Calculated properties

compound; space group; case; method; remark; result
Ga5BAs6; P1; S substituting for As (site 5 of 6), 1 in 24; BEEF-vdW; doubtful: it includes the strain energy of another functional's geometry; substitution energy E_sub -0.3 eV
Tl3In5Te4; P3m1; -; DFT-PBEsol; -; "N(E) within ~0.4 eV of EF 0.238 states/eV per atom; energy of mixing ΔE_mix (reference states: In2Te and Tl2Te, both in space group P-3m1) 6.890 meV per atom"
NbFeNi2; I4/mmm; -; PET-OMat-S (machine-learned potential); -; incompressibility 159 GPa
Nb6WC2N5; P1; point defect V_{Nb}× (site 5 of 6), 28-atom cell, from the pure elements; TM; doubtful: it includes the strain energy of another functional's geometry; energy of formation 5.4 eV